Simulation summary

1. N–La pair (neutral atoms, isolated), energies in the center-of-mass system, collision at zero impact parameter, lowest state found: scalar-relativistic MP2 (remark: not checked against measurements) turning-point distance for a collision energy of 1 eV 1.375 angstrom, turning-point distance for a collision energy of 3 eV 1.339 angstrom, turning-point distance for a collision energy of 10 eV 1.248 angstrom, turning-point distance for a collision energy of 30 eV 1.109 angstrom, turning-point distance for a collision energy of 100 eV 0.903 angstrom, turning-point distance for a collision energy of 300 eV 0.677 angstrom
2. polar orthorhombic ZrO2 (space group 29) with cation-site Zn at 3.12% and compensating O vacancies on 1.56% of the O sublattice, one Zr31ZnO63 quasi-random supercell as a single-domain (111) film, equibiaxial strain of -2%, Voigt axes set with 1 on the long axis and 3 on the polarization vector counted from the fluorite structure: DFT-PBEsol (remark: not checked against measurements) piezoelectric stress constant e33 -2.07 C/m², piezoelectric stress constant e31 -1.26 C/m², piezoelectric stress constant e32 -2.05 C/m², piezoelectric stress constant e15 -0.19 C/m², piezoelectric stress constant e24 0.73 C/m²
3. diamond cubic silicon (Fd-3m, #227), carbon-platinum pair (C(i)–Pt(Si)), q = -1, S = 1/2, approximate Cs symmetry: r²SCAN on HSE06 geometries summed spin population Σρ(C) 0.58 electrons, summed spin population Σρ(Pt) 0.00 electrons, summed spin population Σρ(Si) 0.42 electrons
4. M-phase (P21/c) Hf0.5Zr0.5O2 (001) film with 2 layers of metal ions and vacuum on both sides, alternating planes of hafnium and zirconium, lateral lattice allowed to relax, areas as originally cut, pristine surfaces: r²SCAN+rVV10 (remark: not checked against measurements; the film left that phase as it relaxed, and what it became depends on the search) distance between cation planes 1 and 2, counting inward from the surface (average of top and bottom faces) 2.402 angstrom
5. gaseous SnMe3, name: trimethyltin: PBE0-D3(BJ)//ωB97X-D3(BJ) (remark: not checked against measurements) IE_v 7.18 eV, adiabatic ionisation potential (AIP) 6.29 eV, VEA 0.83 eV, EA (adiabatic) 1.47 eV, vertical detachment energy of the anion 1.87 eV
6. underdense amorphous InGaZnO4 of density 5.53 g/cm³, O atom (bonded to 2 In and 1 Ga at 1.91 to 2.06 Å), defect-free, melt-quenched sample 2: DFT-r2SCAN (remark: such values missed their lab check; a learned potential made the glass) ¹⁷O quadrupole coupling C_Q (eQV_zz/h) 5.40 MHz, electric-field-gradient (EFG) asymmetry η 0.35
7. Ti2AlC (P63/mmc, #194), vacancy-assisted molybdenum migration, occupying the Al lattice site, associated with a missing Al atom: optB86b-vdW on r²SCAN geometries (remark: not checked against measurements) impurity–vacancy binding energy (positive if attractive) 0.11 eV
8. gas-phase reaction GaCl2(NHtBu) → GaCl2 + NHtBu: a collision-limit estimate on ωB97M(2)//PBE0-D3(BJ) (remark: not checked against measurements) log10 of the upper limit to the high-pressure-limit rate constant (s⁻¹) at 200 °C -19.0, log10 of the upper limit to the high-pressure-limit rate constant (s⁻¹) at 300 °C -12.3, log10 of the upper limit to the high-pressure-limit rate constant (s⁻¹) at 400 °C -7.6
9. Gd-Ta co-doped m-Hf0.5Zr0.5O2 (P21/c), 3.12 cat% Gd and 3.12 cat% Ta, cell and ions relaxed to zero stress, single Hf15Zr15GdTaO64 SQS cell: r²SCAN+rVV10 ECN of Ta 6.6, average bond length lav of Ta 2.046 angstrom, ECN of O 3.4, average bond length lav of O 2.134 angstrom
10. amorphous SiO2 with 4.1 OH per 100 Å² of surface, reaction [C7H17NO2Si]H* + MoO2Cl2 → [C7H17NO2Si]MoO2Cl* + HCl at a full inhibitor layer of (3-aminopropyl)triethoxysilane (bound by APTES + H* → SiC7H18NO2* + C2H6O; 1.4 per nm²), less one molecule per cell,, surface cell area 1.45 nm², p = 10 Pa: transition-state theory on ωB97M-V//r²SCAN+rVV10 (remark: not checked against measurements; one patch of a glass that a learned potential made; the slab has a lower form; with estimated vibrations) log10(r_net / s⁻¹) per site at 250 °C, competing reactions neglected -1.7, log10(r_net / s⁻¹) per site at 400 °C, competing reactions neglected -1.3, log10(r_net / s⁻¹) per site at 550 °C, competing reactions neglected -1.1
11. clean α-Al2O3(0001) slab, surface Al atom (bonded to 3 O, and to C of the adsorbate; 0.5 Å above the adsorbate-free surface's top heavy atom) beside reacted AlMe2(OiPr) (split into C4H10AlO (on Al and O) and CH3 (on Al)), surface coverage 0.73 nm⁻²: r²SCAN on r²SCAN+rVV10 geometries (remark: other products may be lower) Q_Bader of Al (ground state) 2.44 e, Bader charge on core-ionised Al, counting the hole's positive charge 2.81 e
12. the aqueous cleavage of the Si-N bond of Si(NH2)2F-NHSiH3 (a cluster model of silicon nitride) by H2O2 (keeping its O-O bond), 3 further explicit waters, etchant at 1 mol/L, associative path: LC-ωPBE-D3(BJ)/SMD//B3LYP-D4 (remark: this method missed its lab check) Gibbs energy change ΔG for forming the prereaction complex from the separated reactants at 25 °C 21.7 kJ mol⁻¹, relative Gibbs energy of TS1 (Si-O formation, 25 °C, separated reactants taken as zero) 44.8 kJ mol⁻¹, Gibbs free energy of the first intermediate (adduct) relative to the separated reactants at 25 °C 30.3 kJ mol⁻¹, Gibbs free energy change from the separated reactants to the second intermediate, an adduct, at 25 °C 46.0 kJ mol⁻¹, Gibbs energy of the third reaction intermediate (adduct) minus the summed Gibbs energies of the individual reactants at 25 °C -25.1 kJ mol⁻¹, Gibbs free energy of the fourth intermediate (adduct) relative to the separated reactants at 25 °C -4.4 kJ mol⁻¹